Calculated properties

Nd2NiRuO6(010) surface (P2_1/c), slab: large / learned potential, on a structure that it relaxed and DFT didn't / E_ads(H) from an ML potential on its own relaxed geometry without DFT relaxation -1.47 eV
Ag2Ga2SeS3 (C2), Ni at the Ga position (Ni_{Ga}) / r²SCAN, against HSE06's band edges / acceptor ionization energy 0.92 eV / depth of the deepest CTL from the closest band edge 0.92 eV / defect emission peak energy 0.89 eV / defect capture barrier E_b (classical) 0.90 eV
Zn2GaAsN4 (I-4) / a search for surface states (r²SCAN) / theoretical extension of empty surface states into the gap from the conduction band edge 0.36 eV / theoretical in-gap extent of occupied surface states above the bulk VBM 1.10 eV / theoretical energy range of the band gap covered by surface states 1.46 eV
SbS2 (C2/m) / G0W0 with spin-orbit coupling / theoretical E_g 1.7 eV
Ba12Sm4Co5Al3O30 (P1) / r²SCAN / volumetric mass density 6.25 g cm⁻³ / formation energy with respect to competing phases -4 meV per atom
Rb3U4O12(100) surface (Im-3m) / r²SCAN / surface energy γ 0.6 J/m^2
SrCa3Hf4O12 (Pm) / HSE / theoretical E_g 6.1 eV
Sr6YGa(BO3)6 (R-3) / HSE / heat of formation -2.9 eV per atom